DFT results

According to B2GP-PLYP-D3(BJ)//ωB97X-D3(BJ), the gas-phase dissociative ionization e⁻ + InCl3(OMe2) → InCl2(OMe2)⁺ + Cl + 2 e⁻ (remark: not checked against measurements) has a thermodynamic threshold (T = 0 K) of 10.83 eV.
At the r²SCAN-D4//ωB97X-D3(BJ) level, electron ionization of gaseous LaCl2(NCO) with neutral loss of LaCl2 to leave NCO⁺ and 2 free electrons (remark: not checked against measurements) shows a thermodynamic threshold (T = 0 K) of 16.81 eV.
According to PBE0-D3(BJ)//ωB97X-D3(BJ), the gas-phase dissociative electron attachment e⁻ + BMe2(NCO) → BMe2 + NCO⁻ (remark: not checked against measurements) has a thermodynamic threshold (T = 0 K) of 2.38 eV.
According to ωB97M-V//ωB97X-D3(BJ), dissociative electron attachment to gas-phase GaH2I yielding GaH2⁻ + I (remark: not checked against measurements) has a thermodynamic threshold (T = 0 K) of 2.01 eV.
According to PBE0-D3(BJ)//ωB97X-D3(BJ), the gas-phase ion-pair formation e⁻ + B(NMe2)2 → B(NMe2)⁺ + NMe2⁻ + e⁻ (remark: not checked against measurements) has a thermodynamic threshold (T = 0 K) of 11.22 eV.
At the CCSD(T)//ωB97X-D3(BJ) level, dissociative electron attachment to gas-phase SiF2Cl2 yielding SiF2Cl⁻ + Cl (remark: not checked against measurements) shows a thermodynamic threshold (T = 0 K) of 2.32 eV.
According to CCSD(T)//ωB97X-D3(BJ), dissociative electron attachment to gas-phase SeOF2 yielding SeF2⁻ + O (remark: not checked against measurements) has a thermodynamic threshold (T = 0 K) of 2.52 eV.
According to B2GP-PLYP-D3(BJ)//ωB97X-D3(BJ), dissociative electron ionisation of an isolated SiBr3I molecule giving neutral SiBr2I, Br⁺ and 2 outgoing electrons (remark: not checked against measurements) has a thermodynamic threshold (T = 0 K) of 15.32 eV.
According to PBE0-D3(BJ)//ωB97X-D3(BJ), the gas-phase dissociative ionization e⁻ + MoCl4(NCMe) → MoCl4⁺ + MeCN + 2 e⁻ (NCMe: acetonitrile) (remark: not checked against measurements) has a thermodynamic threshold (T = 0 K) of 9.63 eV.
At the ωB97M-V//ωB97X-D3(BJ) level, dissociative ionization of gas-phase BCl2(AsH3) by electron impact to give BCl(AsH3)⁺ + Cl + 2e⁻ (remark: not checked against measurements) shows a thermodynamic threshold (T = 0 K) of 11.13 eV.
At the B2GP-PLYP-D3(BJ)//ωB97X-D3(BJ) level, the gas-phase dissociative electron attachment e⁻ + C6F14 → n-C3F7⁻ + n-C3F7 (parent molecule: perfluorohexane) (remark: not checked against measurements) shows a thermodynamic threshold (T = 0 K) of 1.56 eV.
At the B2GP-PLYP-D3(BJ)//ωB97X-D3(BJ) level, the gas-phase DEA channel SnH2(OH)2 + e⁻ → SnH2(OH)⁻ + OH (remark: not checked against measurements) shows a thermodynamic threshold (T = 0 K) of 1.90 eV.
According to B2GP-PLYP-D3(BJ)//ωB97X-D3(BJ), the gas-phase ion-pair formation e⁻ + c-C4H2F4 → C4H2F3⁺ (SMILES F[C]1C=CC1(F)F) + F⁻ + e⁻ (parent molecule: 3,3,4,4-tetrafluorocyclobutene) (remark: not checked against measurements) has a thermodynamic threshold (T = 0 K) of 9.32 eV.
At the B2GP-PLYP-D3(BJ)//ωB97X-D3(BJ) level, the gas-phase dissociative electron attachment e⁻ + Rh(allyl)(CO)3 → Rh(CO)3 + allyl⁻ (remark: not checked against measurements) shows a thermodynamic threshold (T = 0 K) of 2.18 eV.
At the CCSD(T)//ωB97X-D3(BJ) level, the gas-phase dissociative electron attachment e⁻ + GeHMeCl2 → GeHCl2 + CH3⁻ (remark: not checked against measurements) shows a thermodynamic threshold (T = 0 K) of 3.39 eV.
At the CCSD(T)//ωB97X-D3(BJ) level, the gas-phase dissociative ionization e⁻ + NEt → CH3CHN + H⁺ + 2 e⁻ (parent molecule: ethylnitrene) (remark: not checked against measurements) shows a thermodynamic threshold (T = 0 K) of 14.85 eV.
According to r²SCAN-D4//ωB97X-D3(BJ), the gas-phase dissociative ionization e⁻ + MnCp2 → MnCp⁺ + Cp + 2 e⁻ (remark: not checked against measurements; a ground state's spin is unsure) has a thermodynamic threshold (T = 0 K) of 9.78 eV.
At the ωB97M-V//ωB97X-D3(BJ) level, the gas-phase dissociative ionization e⁻ + TiClI → TiCl + I⁺ + 2 e⁻ (remark: not checked against measurements; includes a large, rough spin-orbit shift) shows a thermodynamic threshold (T = 0 K) of 13.84 eV.
According to CCSD(T)//ωB97X-D3(BJ), the gas-phase dissociative ionization e⁻ + SnMe3I → SnMe3 + I⁺ + 2 e⁻ (remark: not checked against measurements) has a thermodynamic threshold (T = 0 K) of 13.29 eV.
At the ωB97M-V//ωB97X-D3(BJ) level, dissociative electron ionisation of an isolated WF2 molecule giving neutral WF, F⁺ and 2 outgoing electrons (remark: not checked against measurements; a ground state's spin is unsure) shows a thermodynamic threshold (T = 0 K) of 24.04 eV.
According to ωB97M-V//ωB97X-D3(BJ), the gas-phase dissociative electron attachment e⁻ + GaOI → GaI⁻ + O (remark: not checked against measurements) has a thermodynamic threshold (T = 0 K) of 2.57 eV.
According to PBE0-D3(BJ)//ωB97X-D3(BJ), electron-induced heterolytic cleavage of gas-phase In(OAc) into the In cation and the OAc anion (remark: not checked against measurements) has a thermodynamic threshold (T = 0 K) of 6.97 eV.
According to ωB97M-V//ωB97X-D3(BJ), the gas-phase dissociative electron attachment e⁻ + FNO → NF⁻ + O (remark: not checked against measurements) has a thermodynamic threshold (T = 0 K) of 5.53 eV.
At the r²SCAN-D4//ωB97X-D3(BJ) level, the gas-phase dissociative ionization e⁻ + Ru(allyl)Br(CO)2 → Ru(allyl)Br(CO)⁺ + CO + 2 e⁻ (remark: not checked against measurements) shows a thermodynamic threshold (T = 0 K) of 9.54 eV.
According to ωB97M-V//ωB97X-D3(BJ), the gas-phase dissociative ionization e⁻ + HfCp → Hf⁺ + Cp + 2 e⁻ (remark: not checked against measurements; spin-contaminated; an atom's spin-orbit lowering may be too small) has a thermodynamic threshold (T = 0 K) of 10.66 eV.
According to PBE0-D3(BJ)//ωB97X-D3(BJ), H⁻ formation from gaseous SiH(OSiH3) by electron-induced ion-pair dissociation, leaving Si(OSiH3)⁺ (remark: not checked against measurements) has a thermodynamic threshold (T = 0 K) of 8.77 eV.
At the PBE0-D3(BJ)//ωB97X-D3(BJ) level, the gas-phase ion-pair formation e⁻ + GaMe(OiPr) → Ga(OiPr)⁺ + CH3⁻ + e⁻ (remark: not checked against measurements) shows a thermodynamic threshold (T = 0 K) of 9.65 eV.
At the r²SCAN-D4//ωB97X-D3(BJ) level, the gas-phase dissociative electron attachment e⁻ + TiCp(OH) → Ti(OH)⁻ + Cp (remark: not checked against measurements) shows a thermodynamic threshold (T = 0 K) of 3.81 eV.
At the r²SCAN-D4//ωB97X-D3(BJ) level, Cl⁻ formation from gaseous GaCl3(CO) by electron-induced ion-pair dissociation, leaving GaCl2(CO)⁺ (remark: not checked against measurements) shows a thermodynamic threshold (T = 0 K) of 8.21 eV.
At the r²SCAN-D4//ωB97X-D3(BJ) level, the gas-phase dissociative electron attachment e⁻ + As(SiH3)3 → As(SiH3)2⁻ + SiH3 (remark: not checked against measurements) shows a thermodynamic threshold (T = 0 K) of 0.55 eV.
At the PBE0-D3(BJ)//ωB97X-D3(BJ) level, Cl⁻ formation from gaseous TiCl4(OH2) by electron-induced ion-pair dissociation, leaving TiCl3(OH2)⁺ (remark: not checked against measurements) shows a thermodynamic threshold (T = 0 K) of 7.28 eV.
At the r²SCAN-D4//ωB97X-D3(BJ) level, the gas-phase dissociative ionization e⁻ + Si(NMe2)2(NEtMe) → Si(NMe2)(NEtMe) + NMe2⁺ + 2 e⁻ (remark: not checked against measurements; a ground state's spin is unsure; the ion is taken intact, though it has a lower isomer) shows a thermodynamic threshold (T = 0 K) of 10.62 eV.